DFT results

Ba2Lu2O5 (space group P4/mmm) by HISS+SOC (remark: doubtful) => reciprocal of the direction-averaged inverse hole effective mass 1.297 mₑ
LuOF (space group R-3m) by GGA-PBEsol (remark: doubtful) => reciprocal of the direction-averaged inverse hole effective mass 1.481 mₑ
C10H10Cl2CdN6O2 (space group P-1) by HSE06+D3(BJ) (remark: doubtful) => reciprocal of the direction-averaged inverse hole effective mass 2.463 mₑ
NaLiTiF6 (space group P312) by GGA-PBEsol (remark: doubtful) => reciprocal of the direction-averaged inverse hole effective mass 2.450 mₑ